{"formula": "Ca2Pt2Cd", "sg": "Immm", "xc": "TASK", "remark": "not checked against measurements", "specific Sharvin conductance, (111) plane [×10¹⁵ S/m²]": 0.557, "average Sharvin conductance per unit area over all plane orientations [×10¹⁵ S/m²]": 0.510}